GaIn2S6Y (#15); r2SCAN+rVV10 shifted to the HSE06 gap; refractive index at 28° from [001] at a wavelength of 589 nm: 2.48; n (E ∥ b, λ = 589 nm): 2.57; RI at 589 nm (vibration direction 50° from a): 2.58
I6MnNi (#12); HSE06; max. abs. magnetic moment per Mn atom (within atomic spheres): 4.19 μB; max. abs. magnetic moment per Ni atom (within atomic spheres): 1.51 μB; max. abs. magnetic moment per I atom (within atomic spheres): 0.13 μB